DFT results

When one Ne atom in MgAl2O4 in non-crystalline form (lowest-energy site in one cell, centered 2.65 Å from the nearest atom of the pristine glass, shortest contact Ne–O 2.70 Å) is calculated with r2SCAN on r2SCAN+rVV10 geometries (remark: not checked against measurements; a learned potential made the glass), the solution energy (from the free gas, negative if bound) is 0.10 eV.

We ran PBEsol (partly with r2SCAN force constants) + T-matrix and Boltzmann transport on fluorine replacing phosphorus (FP) in zinc-blende BP (charge state -1, 1 unpaired electron, off-center F, free-carrier scattering neglected, defect concentration 1×10²⁰ cm⁻³) (remark: the same calculation in r2SCAN missed its lab check on dopants that give free carriers; leaves out scattering by the defect's spin or reorientation; from a small supercell, whose images affect the defect strongly) and found that its lattice thermal conductivity at 200 K is 216 W/(m K), its lattice thermal conductivity at 400 K is 106 W/(m K) and its lattice thermal conductivity at 600 K is 77.7 W/(m K).

When an N atom (in C8H20N3W; bonded to 2 H and W) of the adsorbed product of the step N-W(NtBu)2(NMe2)* + NH3 → N-W(NtBu)2(NH2)* + HNMe2 (earlier: W(NtBu)2(NMe2)2 binds at N-H and loses NMe2 as HNMe2) on β-Si3N4(0001) termination carrying 6.0 NH2 + 6.0 NH per nm² (adsorption density 0.67 nm⁻²) is calculated with HSE06 ΔSCF on r2SCAN+rVV10 geometries (remark: not checked against measurements; the product may have lower forms), the core-level N 1s binding-energy shift (relative to N bonded to 3 H in gaseous NH3) is -2.92 eV.

When one O atom on free-standing graphene with a six-atom hole (one ring) is calculated with r2SCAN+rVV10 (remark: r2SCAN+rVV10 missed the one such barrier measured; a lower site may be missing; the atom falls into the opening, which then holds it; leaving the opening costs more), the barrier to pass through the sheet from where it lands is 0.00 eV.

We ran DFT-HSE06 on tin replacing indium (SnIn) in ordered In0.25Al0.75As [P-43m, No. 215] (atomically ordered alloy) (remark: this method missed its lab check) and found that its highest stable charge is 1 e.

We ran DFT-PBEsol on SrTiO3 in the perovskite structure with 3 Nd and 3 Al substituting for Sr and Ti, respectively, per 8 f.u. (one quasirandom arrangement, vanishing stress tensor, sp. gr. P1, pseudocubic directions labeled so that a ≤ b ≤ c) (remark: not checked against measurements; the cell is polar, so this may be a frozen ferroelectric's response; omits the quantum motion that keeps real SrTiO3 non-polar; includes local shifts around the defects) and found that its ionic polarization from formal charges is 3.0 μC/cm².

We ran HSE06+D3(BJ)//r2SCAN+rVV10 on the Pd_6 cluster on α-cristobalite SiO2(101) (2.4 OSiMe3/nm², 2.4 OH/nm²) (before reaction with the surface) (remark: the same calculation in r2SCAN+rVV10 missed its lab check; may include a change of the surface itself; an atom lies within the surface; the flat form may be barely stable, or a saddle; the flat form isn't level) and found that its energy of the heaped or upright form less the flat-lying form is -3.24 eV.

When the yttrium-nitrogen pair (Y_Al–N_i) in AlN (charge +2, spin 1/2, about C1 symmetry, nucleus: Al with 4 N at 1.83 to 2.00 Å, 2.49 Å from the atom with the most spin) is calculated with r2SCAN on HSE06 geometries, the quadrupole coupling eQVzz/h of ²⁷Al is 21.4 MHz and the net spin on the atom (in its Voronoi cell) is 0.018 electrons.

We ran r2SCAN+rVV10//rev-vdW-DF2 on adsorbed CHOH on Mo(321) with preadsorbed Br at 6.3 atoms/nm² (periodic surface cell of 1.11 square nanometres) (remark: the same calculation in rev-vdW-DF2 missed its lab check on clean surfaces) and found that its formation energy (against CH4(g), H2O(g) and H2(g)) is 1.31 eV and its change in adsorption energy from the clean surface (positive if weaker) is 0.29 eV.

We ran DFT-HSE06 on a gallium dangling bond bonded to three N with Mg substituted for the gallium atom, near the interface of Si3N4 on the polar faces of GaN (0.6 Å inside GaN from interface 1, Si3N4/GaN on the (0001) Ga face) (remark: one site in one model) and found that its net spin moment (charge state 0) is 0.00 μB, its length of the Mg atom's shortest bond, to N (charge state 0) is 1.977 Å and its intrinsic atomic orbital (IAO) charge of the Mg atom (charge state 0) is 1.63 e.

When a surface O atom (bonded to H, and to Ti of the adsorbate; accepting an H bond from O; 0.8 Å above the adsorbate-free surface's top heavy atom) beside reacted Ti(OMe)4 (turned into C4H13O5Ti (with OH from the slab, on Si)) on Si(100)-(2×1) with every dimer capped by one OH and one H, the OH groups aligned on one side of the row (adsorption density 0.85 nm⁻²) is calculated with r2SCAN on r2SCAN+rVV10 geometries (remark: the surface is metastable, as it has a lower form; other products may be lower), the Bader charge of O (ground state) is -1.26 e and the Bader charge of O (with the core hole, counting its charge) is -0.82 e.

We ran DFT-HSE06 on bismuth replacing zinc (BiZn) in ZnO (μ_tot(q = +2) = 1 μB, μ_tot(q = +1) = 0 μB) (remark: such values missed their lab check) and found that its emission width at 0 K (electron capture at charge +2) is 0.44 eV.

When the product complex of the gas-phase protolysis MoO2(acac)2 + HI → MoO2(acac)I + Hacac (singlet; Hacac: acetylacetone (enol), acac: acetylacetonate) is calculated with ωB97M-V//ωB97X-D3(BJ) (remark: not checked against measurements), the enthalpy at 298 K relative to the separated reactants is -44.3 kJ/mol.

When carbon replacing oxygen (CO) in hexagonal La2O3 (spin magnetic moments of 0 and 1 μB in charge states +6 and +5, respectively, metastable in charge state +6) is calculated with DFT-r2SCAN (remark: one charge is never the lowest (negative U); an unsure charge correction; the host also self-traps holes; such barriers missed their lab check, and real ones can be far lower), the classical capture barrier from the configuration-coordinate curves (hole capture at charge +5) is 0.00 eV and the Marcus capture barrier (hole capture at charge +5) is 0.01 eV.

When splitting of Si(CH3)(OH)2–OSiH3 (a cluster mimicking low-k organosilica) at the Si–O bond by H2F3⁻ under aqueous conditions (associative pathway, 3 additional explicit waters, etchant concentration 1 mol/L) is calculated with PBE0-D3(BJ)/SMD//B3LYP-D4 (remark: this method missed its lab check), the Gibbs energy of the product complex relative to the separated reactants (25 °C) is 8.0 kJ/mol.

We ran HSE06 on r2SCAN geometries on Te-doped SnO2 (P42/mnm, 4.17% of Sn sites substituted, 1.1×10²¹ cm⁻³) (periodic dopants in charge state q = 0, undoped lattice parameters from r2SCAN, w/o SOC) (remark: not checked against measurements) and found that its shift of the valence band edge on doping (aligned at the host's cores) is -0.020 eV, its spectral weight kept by the valence band edge is 100 % and its share of the valence band edge on Te is 0.0 %.